Calculated properties

monoclinic Ga4 Te11 Zn9 in Pm, monoclinic / r2SCAN+rVV10 with independent particles and HSE06's gap / spread in the absorption edge across light polarizations 1.09 eV / ε_∞ (IPA) 8.98 / maximum theoretical power conversion efficiency (PCE) of a solar absorber layer 500 nm thick 19.1 % / α(589 nm) 3.83 per μm
orthorhombic As5 Br1 Cl2 Ga5 H5 I2 in Pmn2_1, orthorhombic / r2SCAN with independent particles and HSE06's gap / spread in the absorption edge across light polarizations 0.97 eV / ε_∞ (IPA) 5.43 / maximum theoretical power conversion efficiency (PCE) of a solar absorber layer 500 nm thick 11.8 % / α(589 nm) 0.00 per μm
orthorhombic Dy1 N3 W1 in Pna2_1, orthorhombic / r2SCAN with independent particles and G0W0's gap / spread in the absorption edge across light polarizations 0.06 eV / ε_∞ (IPA) 10.88 / maximum theoretical power conversion efficiency (PCE) of a solar absorber layer 500 nm thick 17.6 % / α(589 nm) 0.25 per μm
triclinic La2 O7 Pb4 in P-1, triclinic / r2SCAN with independent particles and HSE06's gap / spread in the absorption edge across light polarizations 0.78 eV / ε_∞ (IPA) 4.71 / maximum theoretical power conversion efficiency (PCE) of a solar absorber layer 500 nm thick 8.1 % / α(589 nm) 0.00 per μm
KInSb4 in Pnma, gap: own, wavelength: 589, thickness: 500 / r2SCAN with independent particles and HSEsol's gap / spread in the absorption edge across light polarizations 0.48 eV / α(589 nm) 12.07 per μm / maximum theoretical power conversion efficiency (PCE) of a solar absorber layer 500 nm thick 20.0 % / ε_∞ (IPA) 11.60
monoclinic O44 Sn23 in P2/m, monoclinic, gap: G0W0, wavelength: 589, thickness: 500 / r2SCAN with independent particles and G0W0's gap / spread in the absorption edge across light polarizations 0.76 eV / α(589 nm) 0.00 per μm / maximum theoretical power conversion efficiency (PCE) of a solar absorber layer 500 nm thick 0.5 % / ε_∞ (IPA) 3.63
triclinic Br3 F13 Sr2 in P-1, triclinic, gap: own, wavelength: 589, thickness: 500 / r2SCAN with independent particles and PBE0's gap / spread in the absorption edge across light polarizations 0.41 eV / α(589 nm) 0.00 per μm / maximum theoretical power conversion efficiency (PCE) of a solar absorber layer 500 nm thick 0.0 % / ε_∞ (IPA) 2.23 / V-number 46.8
triclinic Br4 F10 H4 Si3 Y4 in P-1, triclinic / r2SCAN with independent particles and HSE06's gap / spread in the absorption edge across light polarizations 2.61 eV / ε_∞ (IPA) 3.24 / maximum theoretical power conversion efficiency (PCE) of a solar absorber layer 500 nm thick 2.5 % / α(589 nm) 0.00 per μm
orthorhombic Cu1 Dy1 O3 in Pnma, orthorhombic / r2SCAN+U+rVV10 with independent particles and r2SCAN+U+rVV10's gap / spread in the absorption edge across light polarizations 0.07 eV / ε_∞ (IPA) 11.02
orthorhombic K1 S3 U1 in Cmcm, orthorhombic / r2SCAN with independent particles and HSE06's gap / spread in the absorption edge across light polarizations 0.40 eV / ε_∞ (IPA) 6.11 / maximum theoretical power conversion efficiency (PCE) of a solar absorber layer 30 nm thick 8.6 % / α(589 nm) 0.55 per μm
triclinic Br6 H8 Mg2 O8 Zn3 in P-1, triclinic / r2SCAN+rVV10 with independent particles and HSE06's gap / spread in the absorption edge across light polarizations 2.92 eV / ε_∞ (IPA) 4.95 / maximum theoretical power conversion efficiency (PCE) of a solar absorber layer 500 nm thick 13.8 % / α(589 nm) 0.00 per μm
hexagonal Al1 Nb1 O3 in P-6m2, hexagonal / r2SCAN+rVV10 with independent particles and HSE06's gap / spread in the absorption edge across light polarizations 0.24 eV / ε_∞ (IPA) 6.98 / maximum theoretical power conversion efficiency (PCE) of a solar absorber layer 500 nm thick 8.1 % / α(589 nm) 0.00 per μm
trigonal Ga8 In4 Li6 S5 Se12 Zn2 in P-3m1, trigonal / r2SCAN with independent particles and HSE06's gap / spread in the absorption edge across light polarizations 1.32 eV / ε_∞ (IPA) 6.62 / maximum theoretical power conversion efficiency (PCE) of a solar absorber layer 500 nm thick 22.7 % / α(589 nm) 1.30 per μm
La2TiVO6 in P21/c / r2SCAN+U with independent particles and r2SCAN+U's gap / spread in the absorption edge across light polarizations 0.12 eV / ε_∞ (IPA) 7.40 / α(589 nm) 0.30 per μm / maximum theoretical power conversion efficiency (PCE) of a solar absorber layer 50 nm thick 14.4 %
Bi3RuO7 in P-1, gap: HSE06, wavelength: 193, thickness: 500 / r2SCAN with independent particles and HSE06's gap / spread in the absorption edge across light polarizations 0.22 eV / α(193 nm) 96.43 per μm / maximum theoretical power conversion efficiency (PCE) of a solar absorber layer 500 nm thick 25.1 % / ε_∞ (IPA) 8.37
Y2W3O12 in P-1, gap: HSE06, wavelength: 420, thickness: 500 / r2SCAN with independent particles and HSE06's gap / spread in the absorption edge across light polarizations 0.17 eV / α(420 nm) 0.00 per μm / maximum theoretical power conversion efficiency (PCE) of a solar absorber layer 500 nm thick 0.0 % / ε_∞ (IPA) 3.41 / V-number 38.6